Calculations on the (10-14) surface of ilmenite NiTiO3 in R-3 (on: cation) with r2SCAN+U (remark: with the H2O split) yield an E_ads(H2O) on a metal or metalloid ion of -1.32 eV and an adsorption energy difference (CO minus H2O) at a metal or metalloid cation site of 0.67 eV.

Calculations on potassium lead chloride (KPb2Cl5) in P21/c, No. 14 with r²SCAN yield a bulk elastic modulus of 25 GPa.